Calculated properties

Task: estimate the r2SCAN result for interstitial B at the coincidence interface of Si-terminated NiSi2(111) with N-terminated TiN(111) (most stable site, one solute atom per 0.88 nm², matched at 7:12 surface cells, rotated by 10.9°, TiN strained by -2.8% and -2.8%) (remark: an idealized interface, with no sites tried inside the TiN).
Answer: nearest N neighbor distance of the B solute 1.47 Å, nearest Ni neighbor distance of the B solute 1.99 Å, net Bader charge of the B solute 1.38 e and site volume of the B solute from Voronoi tessellation 8.7 Å³